Simulation summary

1. Nb4GaC2 in R-3m: r2SCAN meta-GGA critical temperature T_c (Coulomb pseudopotential μ* = 0.10) 1.7 K, critical temperature T_c (Coulomb pseudopotential μ* = 0.16) 0.41 K
2. w-indium mononitride: r2SCAN meta-GGA average linear CTE at 1300 K 5.7 ppm/°C
3. MgZn4Se5 in P3m1, at 300 K: r2SCAN meta-GGA phonon frequency at which cumulative κ_lat reaches 50% of the total 48 cm⁻¹, phonon frequency at which cumulative κ_lat reaches 90% of the total 95 cm⁻¹
4. ZnGaAlTeSe3 in P1, at 600 K: r²SCAN+rVV10 phonon frequency below which 50% of the heat is carried for a grain size of 100 nm 46 cm⁻¹, phonon frequency below which 90% of the heat is carried for a grain size of 100 nm 91 cm⁻¹